crystal; symmetry; system; method; remark; result
MoPt2Si3; Pmc21; Mn substituting for Pt (5-fold site), 25% Mn; HSE06; -; "density of states within about 0.4 eV of the Fermi energy 0.192 states/eV per atom; spin polarization near EF -25.16 %; net magnetic moment of the simulation cell (spin only) 3.195 μ_B; maximum site-projected spin moment 3.644 μ_B"
Sr3AlO4F; I4/mcm, #140; substitutional lanthanum impurity at the strontium site (La_Sr) (10-fold site), substituted fraction x = 1/12; HSE06; doubtful: it includes the strain energy of another functional's geometry; substitution energy E_sub 2.07 eV
NbPo2H; R3m, #160; two-dimensional crystal, N = 3 layers; MS-B86bl; -; E_vac − E_VBM 4.11 eV
Ni6InSb; P-6m2, #187; neutral hydrogen interstitial defect (H_i), 24-atom supercell; LDA; -; density of states within about 0.4 eV of the Fermi energy 0.793 states/eV per atom
KNaPdS2; Cmc21, #36; -; AM05; -; calculated VBM–CBM gap 1.04 eV
PdAu2In; I-4m2; -; PBEsol; -; Debye temperature (elastic) 177.3 K
K2NbSnO6; Fm-3m, #225; -; HLE17; -; density of states within about 0.4 eV of the Fermi energy 0.550 states/eV per atom
Mn3N2; P4/mmm; Zn substituting for Mn (5-fold site), 1 in 24; PBEsol+DMFT; -; "largest lasting magnetic moment of any d shell in the paramagnetic regime 4.257 μ_B; highest instantaneous on-site magnetic moment of the d electrons 4.352 μ_B"
BaNi4Ga6; P-6m2, #187; neutral missing gallium atom (V_Ga) (12-fold site), 33-atom supercell; AM05; -; density of states within about 0.4 eV of the Fermi energy 0.495 states/eV per atom
RhAg8; I4/mmm, #139; (100) facet, 8.5-Å-thick slab; vdW-DF2; doubtful; density of states within about 0.2 eV of the Fermi energy 0.330 states/eV per atom
Ba3Sr2Sb3; P63/mcm, #193; substitutional yttrium impurity at the strontium site (Y_Sr), substituted fraction x = 1/12; optB88-vdW; -; density of states within about 0.4 eV of the Fermi energy 0.450 states/eV per atom
beryllium monoxide (BeO); P42/mnm, #136; substitutional ruthenium impurity at the beryllium site (Ru_Be), substituted fraction x = 1/16; MS0; doubtful: it includes the strain energy of another functional's geometry; substitution energy E_sub 9.61 eV
Ti3TaC2N2; R-3m, #166; (11-20) facet, 4.6-Å-thick slab; r2SCAN; -; density of states within about 0.2 eV of the Fermi energy 0.408 states/eV per atom
scandium monotelluride (ScTe); P63/mmc, #194; -; r²SCAN+rVV10; -; density of states within about 0.4 eV of the Fermi energy 0.641 states/eV per atom
SrNiSiN; P4/nmm, #129; -; LDA; -; density of states within about 0.2 eV of the Fermi energy 0.367 states/eV per atom
KScRu2O6; Imm2, #44; (100) facet, 11.3-Å-thick slab; HSEsol; -; maximum site-projected spin moment 1.218 μ_B